{"compound": "LaFeSi2", "space_group": "Cmcm", "system": "(100) surface, 6.2 Å film", "method": "r2SCAN meta-GGA", "magnetic moment per atom [μB per atom]": 0.58}
{"compound": "(112̄0)-oriented hexagonal CoNi₃ surface", "space_group": "No. 187", "system": "film 6.1 angstroms in thickness", "method": "r2SCAN meta-GGA", "magnetic moment per atom [μB per atom]": 1.06}
{"compound": "orthorhombic Ba₂CrF₆", "space_group": "No. 64", "method": "r2SCAN meta-GGA", "magnetic moment per atom [μB per atom]": 0.44}
{"compound": "(100)-oriented tetragonal Cl₂Cs₂F₄Rh surface", "space_group": "No. 139", "system": "film 3.5 angstroms in thickness", "method": "PBEsol+SOC", "magnetic moment per atom [μB per atom]": 0.09}